Simulation summary

With SCAN, we obtain for Mg2Hg3SeTe4 (space group R3m) (remark: doubtful: it includes the strain energy of another functional's geometry) a formation enthalpy of -0.5 eV/atom.